DFT results

| Formula | Space group | Method | Result |
|---|---|---|---|
| Zr$_3$Cu$_4$Sn$_4$ | Immm, #71 | r2SCAN | C$_{abs}$/V of a small sphere in water (400–700 nm) 11 μm²/μm³; C$_{abs}$/V of a small sphere in water (700–1350 nm) 4.9 μm²/μm³ |
| Mn$_8$Si | Fmm2, #42 | r2SCAN | mean Bader effective charge Q$_B$ of Mn 0.10 e; mean Bader effective charge Q$_B$ of Si -0.82 e |
| IrPt | P4/nmm | r2SCAN | Ir 5d PDOS at E$_F$ (states/eV/Ir atom) 1.00; Pt 5d PDOS at E$_F$ (states/eV/Pt atom) 0.79 |
| ScMg$_2$Ag | Cmcm, #63 | r2SCAN | Sc 3d PDOS at E$_F$ (states/eV/Sc atom) 1.53; Ag 4d PDOS at E$_F$ (states/eV/Ag atom) 0.032 |